Computed values

TaMoNiGa₅ in Pmm2, no. 25 | PBEsol | average DOS within approximately ±0.2 eV of the Fermi level 0.463 states/eV per atom
V2Ir5Mn in Amm2, on the lattice of Ta2Ir5Mn | PBEsol | average DOS within approximately ±0.2 eV of the Fermi level 0.711 states/eV per atom | spin polarization near E_F -26.37 % | maximum local spin moment 2.469 μ_B
TaHf₆ in I4/mmm, no. 139 | LDA (remark: doubtful) | average DOS within approximately ±0.2 eV of the Fermi level 1.569 states/eV per atom
NiAs-type PtSn in P6₃/mmc, no. 194 | OFR2 | average DOS within approximately ±0.2 eV of the Fermi level 0.362 states/eV per atom | average band velocity magnitude at E_F 9.836 10⁵ m/s
AlCu₇ in P6̄m2, no. 187 | r2SCAN | average DOS within approximately ±0.2 eV of the Fermi level 0.241 states/eV per atom
Pt6GaSn in Fm-3m, at 6 GPa | OFR2 | average DOS within approximately ±0.2 eV of the Fermi level 0.479 states/eV per atom
CrCu₄ in I4/m, no. 87 | r2SCAN | average DOS within approximately ±0.2 eV of the Fermi level 0.413 states/eV per atom | spin polarization near E_F 22.93 % | maximum local spin moment 3.432 μ_B
VZnGa in P6₃/mmc, no. 194 | HSE06 | average DOS within approximately ±0.2 eV of the Fermi level 0.404 states/eV per atom | spin polarization near E_F -33.05 % | maximum local spin moment 2.186 μ_B
MnNi₂Li in Fm3̄m, no. 225, on the lattice of MnPd2Li | MS-B86bl | average DOS within approximately ±0.2 eV of the Fermi level 0.522 states/eV per atom | average band velocity magnitude at E_F 5.328 10⁵ m/s | spin polarization near E_F -33.18 % | maximum local spin moment 3.878 μ_B
IrCo₃ in Imm2, no. 44, +1.6% biaxial strain in the (001) plane | r2SCAN | average DOS within approximately ±0.2 eV of the Fermi level 0.865 states/eV per atom | average band velocity magnitude at E_F 3.309 10⁵ m/s | spin polarization near E_F -42.66 % | maximum local spin moment 1.906 μ_B
Ba4Mg3Li in P4/mmm | PBEsol | average DOS within approximately ±0.2 eV of the Fermi level 0.980 states/eV per atom | G_VRH 9.38 GPa | Young's modulus (Voigt–Reuss–Hill average) 23.43 GPa | C11 20.78 GPa | C12 14.37 GPa | C13 11.39 GPa
HfZr₂STe₅ in Cm, no. 8, +1% biaxial strain in the (001) plane, other dimensions held | vdW-DF3-opt1 | average DOS within approximately ±0.2 eV of the Fermi level 0.230 states/eV per atom
TiGa₇ in Fm3̄m, no. 225 | PBEsol | average DOS within approximately ±0.2 eV of the Fermi level 0.529 states/eV per atom
Cu2In3Bi2 in C2/m, on the lattice of Cu2In3Sn2 | optB88-vdW | average DOS within approximately ±0.2 eV of the Fermi level 0.350 states/eV per atom
CoAgCu5 in R3m | r2SCAN | average DOS within approximately ±0.2 eV of the Fermi level 0.401 states/eV per atom | spin polarization near E_F -30.02 % | maximum local spin moment 1.998 μ_B
YRh2B2C in I4/mmm | TM | average DOS within approximately ±0.2 eV of the Fermi level 0.335 states/eV per atom
CoV in Pm-3m | OFR2 | average DOS within approximately ±0.2 eV of the Fermi level 0.715 states/eV per atom | average band velocity magnitude at E_F 2.822 10⁵ m/s | spin polarization near E_F 71.57 % | maximum local spin moment 1.303 μ_B
Sn₃S₄Te₂ in P3m1, no. 156 | rev-vdW-DF2 | average DOS within approximately ±0.2 eV of the Fermi level 0.334 states/eV per atom
Sc₅NiAg₄ in P4/mmm, no. 123 | r2SCAN | average DOS within approximately ±0.2 eV of the Fermi level 0.749 states/eV per atom
Ag₂Cu₃Al₅ in Cm, no. 8, -0.8% biaxial strain in the (100) plane | LDA | average DOS within approximately ±0.2 eV of the Fermi level 0.229 states/eV per atom
W₃Ta₇ in C2/m, no. 12 | LDA | average DOS within approximately ±0.2 eV of the Fermi level 0.998 states/eV per atom
NbV₄Pd₅ in P4/mmm, no. 123 | PBEsol | average DOS within approximately ±0.2 eV of the Fermi level 0.959 states/eV per atom
Ta6FeP2 in P-62m | HSE06 | average DOS within approximately ±0.2 eV of the Fermi level 0.560 states/eV per atom | G_VRH 106.5 GPa | Young's modulus (Voigt–Reuss–Hill average) 278.5 GPa | C11 395.3 GPa | C12 174.0 GPa | C13 170.2 GPa
CrMnO₂F₂ in Cmmm, no. 65 | r2SCAN | average DOS within approximately ±0.2 eV of the Fermi level 0.081 states/eV per atom | spin polarization near E_F 100 % | maximum local spin moment 3.482 μ_B